Computed values

Task: estimate the r2SCAN+D3(BJ) result for Ag1 O2 Sr1 in C2/m, monoclinic (-1.2% uniaxial deformation along [001]) (remark: doubtful).
Answer: mean electronic relative permittivity 9.429 and long-wavelength refractive index (mean over directions) 3.071

Task: estimate the SCAN result for SrMg2Sb2 in I4/mmm (on the lattice of SrMg2Bi2).
Answer: median energy of the optical transitions 3.269 eV